Calculated properties

Calculations on an interstitial Rh atom in m-HfO₂ (charge +2, spin 1/2, about Ci symmetry, nucleus: Hf with 7 O at 2.02 to 2.29 Å, 4.72 Å from the atom with the most spin, mean of 2 alike) with DD-PBE0 on HSE06 geometries yield an atomic spin population (Voronoi partitioning) of 0.005 electrons.
With HSE, we obtain for a pair made of C substituting for O and F substituting for O in alpha-Al₂O₃ (charge +1, spin 1, about C1 symmetry, nucleus: O with 4 Al at 1.86 to 2.09 Å, 2.56 Å from the atom with the most spin) (remark: the ground state is unsure) a p-orbital spin population in the atom's PAW sphere of 0.056 electrons.
Calculations on the H₃O⁺-assisted cleavage of the Si–N bond of Si(NH₂)₃-NHSiF₃ (a Si3N4 model cluster) by HF in water (extra explicit H2O: 3, etchant: 1 mol/L, preassociated, mechanism: associative) with r2SCAN-D4/SMD//B3LYP-D4 (remark: this method missed its lab check) yield a free energy of the pre-reaction complex with respect to the isolated reactants at 25 °C of -29.2 kJ/mol, a Gibbs free energy of the first intermediate (adduct) relative to the separated reactants at 25 °C of -69.0 kJ/mol, a ΔG(IM2) relative to isolated reactants (adduct, T = 25 °C) of -107.2 kJ/mol, a free energy of the Si–O bond-forming transition state TS3 relative to the isolated reactants at 25 °C of -81.0 kJ/mol, a relative free energy ΔG of the adduct INT3 at 25 °C with the separated reactants as reference of -99.4 kJ/mol and a G(TS4) − G(separated reactants) at 25 °C (TS4 involving 4 H transfers) of -99.9 kJ/mol.
With r²SCAN, we obtain for Cl_O in amorphous In-Ga oxide (In:Ga = 1:2) (O site, originally CN = 4 with r(O–Ga) = 1.88, 1.94, 2.03, 2.07 Å) (remark: a learned potential made the glass; not checked against measurements; one site in one model; includes a lasting rearrangement of the glass) a Fermi level, counted upwards from the conduction band minimum, at which the ion takes two electrons and parts into a neutral O vacancy and a distant ion (charge +1) of 0.24 eV.
With rev-vdW-DF2, we obtain for the Rh(110) slab with a single Pd-for-Rh substitution at 5.2 Å depth a perpendicular height of palladium measured from the outermost atoms of the clean surface of -5.23 Å, an off-site displacement of Pd of 0.00 Å, a nearest Pd–Rh separation of 2.68 Å, a net Bader charge of Pd of -0.08 e and a largest atomic displacement in the host lattice of 0.03 Å.
With HSE, we obtain for a missing Se atom in Se1 Zn1 (spin-polarized, total moment 1 μB at charge state +1 and 0 μB at charge state 0) (remark: one charge is never the lowest (negative U); one vibration describes it poorly; such values missed their lab check) an effective phonon energy at charge +1, +1/0 configuration coordinate of 8 meV, a dimensionless Huang–Rhys coupling constant S for the defect relaxing in charge state 0 from its charge +1 geometry of 95 and an effective phonon energy at charge 0, +1/0 configuration coordinate of 13 meV.
Calculations on Heᵢ migration in Si2 Zr1 (space group No. 63) (fast axis [001], p(He) = 1 bar, dilute-limit approximation, compound formation neglected) with PBEsol + harmonic transition-state theory on rescaled r2SCAN geometries and vibrations (remark: not checked against measurements; reaching this path from the most stable site may cost more) yield a common logarithm of the permeability coefficient in atoms per metre per second at 100 °C of -42.5, a common logarithm of the permeability coefficient in atoms per metre per second at 400 °C of -16.6 and a common logarithm of the permeability coefficient in atoms per metre per second at 800 °C of -4.5.
Calculations on a free-standing (110) film of 4 cation layers cut from rutile (P42/mnm) SnO2 (2×1 cell, with 4 HF taken up on each face per 43 Å² cell) with PBEsol on r2SCAN+rVV10 geometries (remark: not checked against measurements; some molecules are loosely bound and turn easily; sensitive to the arrangement of H) yield an absolute electrostatic potential energy difference between the vacuum regions on either side of the slab of 0.00 eV.
Calculations on Be on Si's site at the Lomer edge dislocation in Si (space group Fd-3m) (Burgers vector 1/2⟨110⟩, line along ⟨110⟩, glide plane (001), core structure: 5/7 ring, one defect per 15.4 Å of line) with HSE06 on r2SCAN geometries (remark: the same calculation in r2SCAN missed its lab check; the crystal between the cell's cores is strongly sheared) yield a dislocation binding energy for a Fermi level 0.23 eV above the valence band maximum, positive if attractive of 1.07 eV and a dislocation binding energy for a Fermi level 0.93 eV above the valence band maximum, positive if attractive of 0.64 eV.
Calculations on [Co(H₂O)₆]²⁺ + C₆H₈N₃O₂⁻ = [Co(C₆H₈N₃O₂)(H₂O)₃]⁺ + 3 H₂O (aqueous) (ligand, in any protonation state: L-histidinate) with PBE0-D3(BJ)/SMD//B3LYP-D4 with 12 explicit outer waters (remark: the same calculation in ωB97M-V/SMD missed its lab check; the method's mean absolute error on like measurements is 3.3 log units) yield a log10 K_assoc at T = 25 °C of 13.4.
With PBEsol on HSE06 geometries, we obtain for a pair made of Be substituting for Ga and Zr substituting for Ga in beta-Ga₂O₃ (space group No. 12) (charge +1, spin 1/2, on the Ga site with 4 O at a mean 1.84 Å and the Ga site with 6 O at a mean 2.00 Å, about C1 symmetry, nucleus: Ga with 4 O at 1.83 to 1.88 Å, 3.35 Å from the atom with the most spin) a ⁶⁹Ga quadrupolar coupling constant CQ of 21.0 MHz and an atomic spin population (Voronoi partitioning) of 0.000 electrons.
With HSE06 ΔSCF on r2SCAN+rVV10 geometries, we obtain for a Cl atom (bonded to Hf, and to 2 La of the surface) of intact adsorbed HfCl4 on hydroxylated hexagonal La₂O₃(0001) (10.0 OH/nm²) (adsorption density 0.83 nm⁻²) (remark: not checked against measurements; one of several forms of this termination; the surface is metastable, as it has a lower form; a bond of the surface opens; a little less sure, as it converged slowly) a Cl 2p3/2 binding energy shift relative to Cl bonded to Hf in gas-phase HfCl₄ of -3.97 eV.
With HISS, we obtain for amorphous indium gallium tin oxide (In:Ga:Sn = 4:1:1 in atomic ratio) with interstitial hydrogen (number of atoms: 155, sample index: 6, Fermi level: CBM, reference: ½H₂) (remark: a learned potential made the glass; the activation energy is too high, to judge by measurements on In-Ga-Zn oxides) a ΔEf(min) + ΔEm(long-range) for charge state +1 of 0.16 eV.
With r2SCAN on HSE06 geometries, we obtain for a pair made of S substituting for P and a missing Ga atom in Ga1 P1 (charge 0, spin 1, about C3v symmetry, nucleus: P with 3 Ga at 2.34 to 2.36 Å, with the most spin, mean of 3 alike) (remark: the isotropic part lacks core polarization) a ³¹P isotropic hyperfine interaction a_iso of 255 MHz and a ³¹P dipolar HFC A_dip (A∥ = A_iso + 2A_dip) of 70.5 MHz.
With GGA-PBEsol, we obtain for a random distribution of Sb on the Si sublattice of Ni1 Si1 (space group No. 62) (defect-to-lattice-site ratio 12.0:100, corresponding to 24% of the silicon positions) (remark: a cell changed shape, which a film might not allow) a minimum interatomic distance r_min for Sb-Sb pairs of 3.00 Å, a minimum interatomic distance r_min for Sb-Si pairs of 2.82 Å, a minimum interatomic distance r_min for Sb-Ni pairs of 2.39 Å, a minimum interatomic distance r_min for Si-Si pairs of 2.54 Å, a minimum interatomic distance r_min for Si-Ni pairs of 2.19 Å and a minimum interatomic distance r_min for Ni-Ni pairs of 2.37 Å.
Calculations on Sb substituting for Ba in rhombohedral BaTiO₃ with r²SCAN yield a Q_Bader(Sb), q = +3 of 2.76 e and a Q_Bader(Sb), q = +1 of 1.96 e.